- perovskite BaTiO3 with 1 Al for Ti and 1 Nb for Ti in 8 formula units, lowest arrangement found, stress-free, space group Cm, pseudocubic axes a ≤ b ≤ c, single domain at 0 K and fixed strain: r2SCAN+rVV10 with PBEsol's Born charges and ε∞ (remark: this method missed its lab check; the cell is polar, so this may be a frozen ferroelectric's response) mean static relative permittivity 67.5, static k-value in the a direction 79.5, static relative permittivity along the b axis 79.5, static dielectric constant along c 43.7
- 4H-carborundum [P6₃mc], defect pair of a vanadium-on-Si substitution and a F-on-C substitution, most stable geometry for each charge state: DFT-r2SCAN (remark: not checked against measurements) minimum principal component of the elastic dipole tensor, charge state +2, Fermi level at the valence band maximum (positive for expansion) 4.5 eV, intermediate principal value of the elastic dipole tensor (positive = expansive) for charge state +2, Fermi level at the VBM 15.1 eV, highest elastic dipole principal value for the defect with charge +2, Fermi level at the top of the valence band (expansion positive) 15.4 eV
- sodium interstitial in amorphous GeSe, charge state +1, averaged over cells: DD-PBE0 on r2SCAN geometries (remark: not checked against measurements; a learned potential made the glass) overall barrier to travel 10 Å from the most stable position 0.74 eV
- non-crystalline Zn₂SiO₄, reaction Si-O + HCl → Si-Cl + H-O of one molecule with one Si-O bond, at one 1.66 Å bond picked for a low transition state and for a low product, with the attacked Si bonded to 4 O, and the leaving O to 1 Si and 2 Zn at angles of 125° and 130° to the bond: r2SCAN+rVV10 (remark: this method missed its lab check on reaction energies; a learned potential made the glass; other bonds change too; the search is unsure in glasses with a metal; the molecule splits at another bond first) reaction energy relative to the gas-phase molecule and the pristine glass (negative = exothermic) -0.48 eV
- wurtzite AlN [P63mc], C on N's site next to Zr on Al's site, charge 0: DFT-r2SCAN mean Bader charge per atom for 3 Al atoms lying 2.4 Å from the defect center 2.37 e, mean Bader charge per atom for 3 N atoms lying 2.5 Å from the defect center -2.21 e, mean Bader charge per atom for 6 N atoms lying 3.9 Å from the defect center -2.40 e, mean Bader charge per atom for 3 Al atoms lying 3.9 Å from the defect center 2.40 e, Bader charge on a single Al atom at 4.0 Å from the defect centre 2.40 e, Bader charge on a single Al atom at 5.9 Å from the defect centre 2.40 e
- amorphous Ga-Zn-O with Ga:Zn = 1:5, O atom (neighbours Ga at 1.80 Å (which has 3 O), Zn at 2.06 Å (4 O), Zn at 2.11 Å (4 O), Zn at 2.16 Å (4 O); 2.41 Å from the defect) at an O vacancy (charge +2; the missing O was bonded to 2 Ga and 1 Zn; nearest metals Ga at 1.9 Å, Zn at 2.2 Å, Zn at 3.3 Å, Zn at 3.5 Å and Zn at 3.5 Å): DFT-r2SCAN (remark: not checked against measurements; a learned potential made the glass; includes a lasting rearrangement of the glass; without the cell's charged background, about 0.2 eV higher per unit of positive charge; with the core hole its sign may differ) initial-state contribution to the O 1s binding energy shift from the average over O atoms in the defect-free film 0.63 eV, initial-state ΔBE(O 1s) vs. the same atom without the defect 0.76 eV
- amorphous In-Ga-O with In:Ga = 1:2, O atom (bonded to 1 In and 2 Ga at 1.87 to 2.13 Å), defect-free, melt-quenched sample 7: r2SCAN with semicore states (remark: such values missed their lab check; a learned potential made the glass) oxygen-17 quadrupolar coupling C_Q 3.05 MHz
- layered hexagonal (held flat) GaN with Zn on 16.7% of the cation sites and Si on 16.7% of the cation sites, clamped to the wurtzite phase's (0001) plane at 0% biaxial strain, one quasi-random Ga32Zn8Si8N48 cell: DFT (LDA) (remark: the same calculation in HSE06 missed its lab check) computed band gap (counting any defect levels) 1.55 eV
- the reaction HI* → H* + I* on Ru(0001) precovered with 6.9 CH3 per nm², 1.02 nm² cell: rev-vdW-DF2 (remark: this method missed its lab check on clean surfaces' barriers; the saddle has no imaginary mode on a rigid slab; the clean surface's value is doubtful; the saddle is mainly another motion than the bond's breaking; it binds differently on the clean surface) change in transition-state energy from the clean surface, with both energies relative to the gas 0.80 eV
- diantimony tritelluride (Sb₂Te₃), Te PKA, tetradymite, 3 Sb neighbours, 140 atoms, 0 K, r2SCAN+rVV10 lattice, kick ~3° from a bond line, directed away from the bonded atom, 86° off the nearest bond, θ = 122° from c, impact parameter 1.2 Å at the Te atom 3.7 Å downstream, one simulation after a 11.9 eV kick: r2SCAN molecular dynamics displacement of the primary knock-on atom from its lattice site at 7.85 fs 0.33 angstrom, displacement of the primary knock-on atom from its lattice site at 10.52 fs 0.44 angstrom, displacement of the primary knock-on atom from its lattice site at 15.9 fs 0.67 angstrom, displacement of the primary knock-on atom from its lattice site at 24.13 fs 1.00 angstrom, displacement of the primary knock-on atom from its lattice site at 35.54 fs 1.45 angstrom, displacement of the primary knock-on atom from its lattice site at 51.55 fs 2.00 angstrom
- alpha-aluminum(III) oxide, nearest-neighbor Si_Al–N_O pair, charge +1, spin 1/2, about C1 symmetry, nucleus: N with 1 Si at 1.80 Å and 3 Al at 1.93 to 2.16 Å, part of the defect and with the most spin: PBEsol on HSE06 geometries ¹⁴N Fermi contact hyperfine constant 17.8 MHz, nitrogen-14 anisotropic hyperfine parameter (A∥ − a)/2 34.7 MHz, ¹⁴N nuclear quadrupole coupling constant 5.05 MHz, spin-up minus spin-down electron count in the atom's Voronoi cell 0.733 electrons
- CO adsorbed on GaN(10-10), with one NH2 on each top Ga and one H on each top N, coverage 1.01 per nm², intact: HSE06-D3//r2SCAN+rVV10 (remark: not checked against measurements; at best metastable, as a reacted form is lower in r2SCAN+rVV10) ΔE_ads (negative means binding) -0.20 eV
- monoclinic hafnium(IV) oxide [P2₁/c], nearest-neighbor Ti_Hf–Mg_Hf pair, overall spin moment 0 μB when the defect charge is 0, 1 μB when it is -1, metastable arrangement when it is -1: DD-r2SCAN (remark: one charge is never the lowest (negative U)) generalised configuration coordinate offset ΔQ between the 0 and -1 charge states 1.72 amu^½ Å, largest atomic displacement between the 0 and -1 charge states 0.16 angstrom
- SiH₄* → SiH₃* + H* over Si-terminated NiSi₂(111) in the presence of 5.2 CH₂CHCH₂ per nm², A = 1.15 nm²: rev-vdW-DF2 (remark: not checked against measurements; the surface itself rearranges; the layer has a lower arrangement that the search missed; the search may have missed a lower arrangement of the layer) ΔE_rxn (species adsorbed separately) -0.52 eV
- MoH2Cp2 adsorbed on Mo(111): detailed balance with unit sticking on optB88-vdW//rev-vdW-DF2 (remark: the same calculation in rev-vdW-DF2 missed its lab check on binding energies; an adsorbate's ring lies on the surface, and has nearly left its metal; some starts fell apart, so it may be short-lived) desorption rate constant at 200 °C, log10(k/s⁻¹) -36.9, desorption rate constant at 300 °C, log10(k/s⁻¹) -27.4, desorption rate constant at 400 °C, log10(k/s⁻¹) -20.7
- A-lanthanum sesquioxide, nearest-neighbor Zr_La–Si_La pair, charge state +2: DFT-r2SCAN (remark: such values missed their lab check) initial-state O 1s core-level binding energy shift relative to the pristine crystal for an atom 5.0 Å from the defect center 0.02 eV, initial-state O 1s core-level binding energy shift relative to the pristine crystal for an atom 5.3 Å from the defect center -0.22 eV